Calculated properties

gaseous W(OH)2Cl4 by ωB97X-D3(BJ) => total dipole moment 1.12 D
AlN(0001), with NH2 on three in four of the top Al atoms and NH3 on the rest, carrying the product of N-H* + Mo(NtBu)2(NMe2)2 → N-Mo(NtBu)2(NMe2)* + HNMe2, reaction Mo(NtBu)2(NMe2)* + H2 → MoH(NtBu)2* + HNMe2, A = 1.00 nm² per cell by r²SCAN+rVV10 (remark: the polar slab has an unscreened field; the precursor's own reaction is doubtful; the reference surface relaxed to a lower form) => d(Mo–H) of the new bond in the product 1.72 angstrom
multilayer MoS2 (layers: 5, stacking: AbA CaC AcA CbC BcB), stacking written from the bottom layer up, anion sites capitalized by HSE06 on r²SCAN+rVV10 geometries (remark: not checked against measurements) => VB edge position at Γ relative to E_vac on the upper side -5.793 eV, proportion of the valence-band-edge state localised in layer 1 from the bottom 5 %, proportion of the valence-band-edge state localised in layer 2 from the bottom 19 %, proportion of the valence-band-edge state localised in layer 3 from the bottom 34 %, proportion of the valence-band-edge state localised in layer 4 from the bottom 34 %, proportion of the valence-band-edge state localised in layer 5 from the bottom 8 %
pristine Mo(110), surface Mo atom (bonded to 10 Mo, and to 2 C of the adsorbate; 0.1 Å above the adsorbate-free surface's top heavy atom) beside intact adsorbed aniline, coverage 0.89 × 10¹⁴ cm⁻² by r²SCAN on r²SCAN+rVV10 geometries => Mo Bader charge (ground state) 0.27 e, Bader charge on core-ionised Mo, counting the hole's positive charge -0.18 e
layer of ethylbenzene adsorbed on the Ru(10-15) surface, 1.69 nm² cell, PhEt: ethylbenzene by RPBE//rev-vdW-DF2 (remark: not checked against measurements; at best metastable in rev-vdW-DF2; a forced packing, past saturation) => coverage-averaged adsorption energy at 3.0/nm², per adsorbate, negative when stable 0.47 eV
am-InGaZnO4, Ga atom (bonded to 4 O at 1.80 to 1.92 Å), quenched sample no. 4, free of defects by HSE06 on r²SCAN geometries (remark: such values missed their lab check; a learned potential made the glass) => ⁷¹Ga quadrupole coupling C_Q (eQV_zz/h) 23.2 MHz
the reactant complex of the gas-phase ligand exchange RuCp2 + AlCl3 → RuCpCl + AlCpCl2, singlet by ωB97X-D3(BJ) => molar entropy at 298 K and 1 bar referenced to the isolated reactants -150.9 J/(mol K), Hirshfeld charge of the first reactant fragment 0.32 e
metathesis reaction SiHCl3 + Zn(C2H5)2 → SiCl3CH2CH3 + ZnH(C2H5) in the gas phase by PW6B95-D3(BJ) on a saddle from the learned potential OrbMol-v2 (remark: not checked against measurements; DFT didn't confirm this saddle) => electronic energy of the singlet transition state relative to the separated reactants 267.8 kJ mol⁻¹
α-cristobalite SiO2(101) with 4.9 Q3 silanols (single Si-OH) per nm², reaction O-SiH(NMe2)2* + H2O → O-SiH(NMe2)(OH)* + HNMe2 (co-reactant's ligand exchange; following O-H* + SiH(NMe2)3 → O-SiH(NMe2)2* + HNMe2; the grafted Si is bonded to one O of the surface), A = 1.63 nm² per surface cell by ωB97M-V//r²SCAN+rVV10 with a CCSD(T) cluster correction (remark: not checked against measurements) => pre-reaction adsorption energy, negative when bound -0.71 eV
surface reaction CCN_ads → C2_ads + N_ads on CoAl(110), Al/Co termination by r²SCAN+rVV10//rev-vdW-DF2 (remark: not checked against measurements; the program warned about an electronic state; the slab's lower magnetic state isn't used) => surface reaction energy ΔE, each adsorbate in its own cell -0.52 eV
amorphous InZnO_x (In/Zn = 2/1), In atom (bonded to 6 O; 3.92 Å from the defect) at interstitial H (charge +1; as a hydroxyl; nearest metals Zn at 2.4 Å, In at 2.7 Å, In at 2.7 Å, Zn at 2.8 Å and In at 2.9 Å) by HSE06 on r²SCAN geometries (remark: such values missed their lab check, which had only other elements; a learned potential made the glass; includes a lasting rearrangement of the glass) => ¹¹⁵In NMR quadrupolar coupling parameter C_Q -137 MHz
amorphous InGaO_x (In/Ga = 1/5), In atom (with a share of the trapped electrons; neighbours O at 2.19, 2.24, 2.25 and 2.55 Å; nearest metal Ga at 2.64 Å; 3.01 Å from the defect) at interstitial H (charge -1; as a hydroxyl; nearest metals Ga at 2.5 Å, In at 2.5 Å, Ga at 2.5 Å, Ga at 2.8 Å and In at 2.9 Å) by DFT-r2SCAN (remark: a learned potential made the glass; metals trap two of the electrons, and in HSE06 such forms are almost never as stable as charge +1) => ns(defect) − ns(no defect) within the same atom's sphere 0.28
an isolated pair of neutral I and Hf atoms, lowest electronic state found, relative to the separate atoms by scalar-relativistic r²SCAN (remark: not checked against measurements) => pair interaction energy at an interatomic distance of 0.4 Å 8292.6 eV, pair interaction energy at an interatomic distance of 0.45 Å 5710.3 eV, pair interaction energy at an interatomic distance of 0.5 Å 4062.4 eV, pair interaction energy at an interatomic distance of 0.6 Å 2209.0 eV, pair interaction energy at an interatomic distance of 0.7 Å 1260.7 eV, pair interaction energy at an interatomic distance of 0.8 Å 744.5 eV
gaseous WI5⁻, triplet, anion of: tungsten pentaiodide by ωB97M-V//ωB97X-D3(BJ) (remark: the singlet is spin-contaminated, so the true gap is probably about twice this) => ΔE_elec(singlet − triplet) 0.34 eV
single interstitial Al atom in a-Na2Si2O5, q = +1, midgap Fermi level, mean over the most stable site in each supercell by r²SCAN+rVV10 on r²SCAN geometries (remark: not checked against measurements; a learned potential made the glass; charge or spin leaves the guest in some cells) => incorporation energy with respect to bulk Al -1.51 eV, solution energy (atomic Al reference) -5.25 eV
hydroxylated monoclinic ZrO2(-111) surface bearing 4.5 bridging OH/nm², etch step *Zr + *OH + HF(g) → *Zr-F + H2O(g) (HF turning OH into H2O), surface area of 1.33 nm² per cell by RPBE//r²SCAN+rVV10 (remark: not checked against measurements) => binding energy of the reactant on the surface before reaction (negative if bound) -0.38 eV, E_rxn, isolated reactants to isolated products -0.70 eV, reaction energy to the adsorbed products, referenced to the separated reactants, excluding desorption -1.33 eV, ΔE_des of the gaseous product 0.63 eV
free-standing (010) slab of antipolar orthorhombic (Pbca) HfO2 with 6 cation layers, indexed with a = 10.0 Å, b = 5.2 Å, c = 5.0 Å, clean slab biaxially strained by -3% by one-shot HSE06 on r²SCAN+rVV10 orbitals and geometries (remark: this method missed its lab check; the k-mesh can miss a band edge) => mean bulk-based ionization potential (IP) of the top and bottom surfaces 8.94 eV
ligand-elimination step Ir(CH2CHCH2)* + O* → Ir* + CH2CH(CH2)O* on Ir(111) by RPBE//rev-vdW-DF2 (remark: this method puts whole depositions too far uphill) => surface reaction energy ΔE, each adsorbate in its own cell 1.40 eV
praseodymium-doped HfO2 in the polar Pca2_1 phase, Pr on 12.5% of cation sites with compensating V_O on 3.12% of O sites, relaxed lattice parameters and positions (zero stress), one Hf28Pr4O62 SQS, no configurational averaging by DFT-PBEsol (remark: the polar phase is strongly distorted) => mean static k value at fixed strain 25.7, static k value along the long a-axis at fixed strain 21.9, b-axis static k value at fixed strain 27.5, clamped static relative permittivity along the polar axis c 27.6
the gas-phase ligand exchange MoCl5 + SiH3N(CH3)2 → Mo(N(CH3)2)Cl4 + SiH3Cl by transition-state theory with Eckart tunneling on PBE0-D3(BJ)//ωB97X-D3(BJ) (remark: not checked against measurements; overstated, as the saddle lies below the reactants) => log10(k∞/cm³ molecule⁻¹ s⁻¹) at 100 °C -17.8, log10(k∞/cm³ molecule⁻¹ s⁻¹) at 200 °C -17.6, log10(k∞/cm³ molecule⁻¹ s⁻¹) at 300 °C -17.4, log10(k∞/cm³ molecule⁻¹ s⁻¹) at 400 °C -17.3
a-HfO2/a-SiO2 between TiN(001) electrodes with 1.7 extra O atoms per nm², O atom (bonded to 3 Hf at 2.05 to 2.25 Å; 2.9 Å from the defect's centre; 4.3 Å into the amorphous HfO2 from the electrode's outer plane) at interstitial O (2.0 Å into the amorphous HfO2 from the electrode's outer plane) in a stack by r²SCAN ΔSCF (remark: atoms' shifts narrowly missed their lab check; one small model of the interface; includes a wider rearrangement of the stack; atoms move off their sites) => O 1s CLS vs. the same atom with the defect absent -0.22 eV
amorphous WO3 slab with a surface OH density of 4.1 per nm², modeling the native oxide on tungsten, reaction [C4H12NSi]H* + MoCl5 → [C4H12NSi]MoCl4* + HCl at a full inhibitor layer of bis(dimethylamino)dimethylsilane (bound by SiMe2(NMe2)2 + 2 H* → SiC4H13N* + C2H7N; 2.0 per nm²), less one molecule per cell,, in-plane cell area 1.46 nm², pressure of the gas 10 Pa by transition-state theory on r²SCAN+rVV10 (remark: not checked against measurements; from a constrained structure, not a true saddle; one patch of a glass that a learned potential made; with estimated vibrations) => log10(net TOF / s⁻¹) at 250 °C, without competing reactions -20.8, log10(net TOF / s⁻¹) at 400 °C, without competing reactions -13.5, log10(net TOF / s⁻¹) at 550 °C, without competing reactions -10.8
protolytic ligand substitution of Zn(C2H5)2(g) with HN(CH3)2(g) that produces Zn(N(CH3)2)(C2H5)(g) and releases C2H6(g) by transition-state theory with Eckart tunneling on PBE0-D3(BJ)//ωB97X-D3(BJ) (remark: the same calculation in ωB97M-V missed its lab check on rates) => log10(k∞/cm³ molecule⁻¹ s⁻¹) at 100 °C -25.4, log10(k∞/cm³ molecule⁻¹ s⁻¹) at 200 °C -23.3, log10(k∞/cm³ molecule⁻¹ s⁻¹) at 300 °C -21.8, log10(k∞/cm³ molecule⁻¹ s⁻¹) at 400 °C -20.8
TiCl4* + AlH2* ⟶ AlH2Cl* + TiCl3* step at the Al-terminated γ-TiAl (110) slab by harmonic transition-state theory on optB88-vdW//rev-vdW-DF2 (remark: the same calculation in rev-vdW-DF2 missed its lab check on barriers) => log10(kf/s⁻¹) at 200 °C, per site at unit coverages 8.7, log10(kf/s⁻¹) at 300 °C, per site at unit coverages 9.4, log10(kf/s⁻¹) at 400 °C, per site at unit coverages 9.9
gaseous TaCpCl4, name: tetrachloro(cyclopentadienyl)tantalum by binary-encounter-Bethe (BEB) theory on Hartree-Fock orbitals with an ωB97M-V threshold (remark: not checked against measurements; Hartree-Fock's electronic state may differ from DFT's) => Maxwell-averaged electron ionisation rate coefficient ⟨σv⟩ at Te = 2 eV 5.3e-16 m³/s, Maxwell-averaged electron ionisation rate coefficient ⟨σv⟩ at Te = 3 eV 4.7e-15 m³/s, Maxwell-averaged electron ionisation rate coefficient ⟨σv⟩ at Te = 5 eV 3.3e-14 m³/s, Maxwell-averaged electron ionisation rate coefficient ⟨σv⟩ at Te = 10 eV 1.8e-13 m³/s
Cu_Ta in a-Ta2N, average over sites by DFT-r2SCAN (remark: a learned potential made the glass) => net Bader charge of Cu -0.02 e, Bader volume of Cu 13.0 Å³, magnetic moment on Cu 0.0 μ_B, first-neighbour distance of the Cu atom 2.06 angstrom
aqueous conversion of [Co(C2H4NO2)(OH)(H2O)3] (octahedral, quartet, ligand bound by 1 amine N and 1 carboxyl O) to [Co(C2H4NO2)(OH)(H2O)] (tetrahedral, quartet, ligand bound by 1 amine N and 1 carboxyl O), balanced by liquid water; ligand, in any protonation state: glycinate by PBE0-D3(BJ)/SMD//B3LYP-D4 with no outer waters (remark: not checked against measurements) => standard Gibbs free energy change at 25 °C -8.6 kJ mol⁻¹
bare NiSi(010), in the setting Pnma, whose b is the shortest axis, surface Ni atom (bonded to H and 4 Si, and to Si of the adsorbate; 0.1 Å above the adsorbate-free surface's top heavy atom) beside reacted SiH3 (split into SiH2 (on Ni and Si) and H (on Si)), coverage 0.89 per nm² by r²SCAN ΔSCF on r²SCAN+rVV10 geometries (remark: its lab check passed, but had no case like this; the thin slab distorts; the surface is metastable, as it has a lower form; other products may be lower) => XPS chemical shift of Ni 2p3/2 from the substrate component -0.71 eV, initial-state part of BE(Ni 2p3/2) − BE(substrate Ni 2p3/2) -0.66 eV, final-state relaxation term in BE(Ni 2p3/2) − BE(substrate Ni 2p3/2) -0.05 eV
gas-phase reaction Ir(acac)3 + NH3 → Ir(NH2)(acac)2 + Hacac, acac: acetylacetonato by r²SCAN-D4//PBE0-D3(BJ) (remark: not checked against measurements) => ΔrH(298 K) 134.5 kJ mol⁻¹
Ge-substituted Hf0.5Zr0.5O2 with the tetragonal P42/nmc structure and an Ge cation fraction of 6.25%, polar-phase (111) in-plane lattice, ε∥ = +1%, this phase in its lowest-energy epitaxial orientation, single quasirandom Hf15Zr15Ge2O64 supercell by r²SCAN+rVV10 (remark: not checked against measurements; the tetragonal cell is distorted, and is tetragonal only on average) => theoretical band gap (counting any defect levels) 4.80 eV
amorphous In-Ga-Zn oxide (In:Ga:Zn = 2:1:1), O atom (bonded to 3 In and 1 Zn at 1.94 to 2.19 Å), defect-free, quenched sample 2 by DFT-r2SCAN (remark: such values missed their lab check; a learned potential made the glass) => ¹⁷O C_Q -1.65 MHz, quadrupole asymmetry parameter η 0.32
tetragonal PtCd (#123) by DFT-HSE06 (remark: not checked against measurements) => Fermi surface area (both spin channels included) 25.8 Å⁻², average Fermi velocity 14.2 ×10⁵ m/s, density of states at the Fermi level 0.204 states/(eV atom)